Calculations on a vacancy–Mg defect pair (VP–MgGa) in zinc-blende gallium phosphide [F-43m, no. 216] (charge +2, atom: Mg with 3 P at 2.41 Å, part of the defect) with r2SCAN ΔSCF (remark: such values missed their lab check, which had only other elements; one k-point can split like atoms by about 0.3 eV; the frozen core may make Mg's shifts 10 to 20% too large) yield a ΔE_B(Mg 2p) relative to Mg_Ga (q = -1) of 1.66 eV, a Mg 2p initial-state CLS vs. Mg_Ga (q = -1) of 1.61 eV and a core-hole screening contribution to the Mg 2p binding-energy shift with respect to substitutional Mg_Ga with charge -1 of 0.05 eV. With r2SCAN ΔSCF, we obtain for a Mg–Mg defect pair (MgCu–MgCu) in cuprite (cuprous oxide) (charge +2, atom: Mg with 4 O at 2.00 to 2.03 Å, part of the defect) (remark: such values missed their lab check, which had only other elements; the frozen core may make Mg's shifts 10 to 20% too large) a ΔE_B(Mg 2p) relative to Mg_Cu (q = +1) of 0.78 eV, a Mg 2p initial-state CLS vs. Mg_Cu (q = +1) of 0.85 eV and a core-hole screening contribution to the Mg 2p binding-energy shift with respect to substitutional Mg_Cu with charge +1 of -0.07 eV.